Calculated properties

titanium disilicide in Cmcm, substitutional H (H_Si) in the off-centre configuration, 4c Si position, closest atom Si at 2.38 Å by r2SCAN + defect scattering theory (remark: not checked against measurements) -> average residual resistivity per at.% over crystal directions, dilute limit 27.6 μΩ cm per at.%, a-axis residual resistivity per atomic percent in the dilute limit 22.6 μΩ cm per at.%, dilute-limit defect resistivity per at.% for current along b 43.9 μΩ cm per at.%, Δρ0,c per at.% in the dilute limit 16.3 μΩ cm per at.%
bare m-HfO2(-111) surface, F atom (bonded to Hf of the surface) of reacted hexafluorobutadiene (split into C4F5 (on Hf and O) and F (on Hf)), adsorbed at a surface density of 0.76 × 10¹⁴ per cm² by r2SCAN ΔSCF on r2SCAN+rVV10 geometries (remark: not checked against measurements; other products may be lower) -> F 1s core-level binding energy shift ΔEB referenced to F in the 1.35 Å F–C bond of the free C4F6 molecule -4.96 eV, initial-state part of the F 1s shift (relative to F bonded to C in gaseous C4F6, 1.35 Å from its heavy neighbour) -3.09 eV, final-state (screening) part of the F 1s shift (relative to F bonded to C in gaseous C4F6, 1.35 Å from its heavy neighbour) -1.87 eV
an O vacancy with added S near the interface of amorphous Al2O3 on amorphous InGaZnO4, 0.7 Å into the amorphous InGaZnO4 from interface 2 by HISS (remark: one site in one model; a lower structure may be missing; not checked against measurements) -> binding energy of S relative to a free S atom (positive if bound), Fermi level at the CBM of amorphous InGaZnO4 4.63 eV
parallel WSe2 bilayer whose stacking order changes from AbA BcB to AbA CaC as one layer slides over the other, P = 2 GPa along the layer normal, ABC notation starting at the bottom, uppercase for anion sites by optB86b-vdW (remark: not checked against measurements) -> lattice parameter fixed to that of the isolated monolayer 3.297 angstrom, change in the electrostatic potential offset (upper vacuum plateau minus lower) 153.1 mV, 2D switchable OOP polarization (half the absolute change in dipole moment per area) 0.678 pC/m, 2D stiffness coefficient C11 of a single layer 125.7 N/m, 2D stiffness coefficient C12 of a single layer 22.8 N/m